low-cristobalite SiO2(101) carrying 4.9 single silanol (≡Si–OH) sites per nm², etch step (*O)SiF(CH3)2 + H2O(g) → *OH + SiF(CH3)2(OH)(g) (H2O breaking the last Si-O back bond), lateral cell size: 1.63 nm²; r2SCAN+rVV10; Si-O distance at the transition state (a bond that the reaction forms): 1.82 Å; O-H distance at the transition state (a bond that the reaction forms): 1.41 Å; O-H distance at the transition state (a bond that the reaction breaks): 1.06 Å; Si-O distance at the transition state (a bond that the reaction breaks): 2.07 Å; lower bound on the transition state's imaginary frequency: 281 cm-1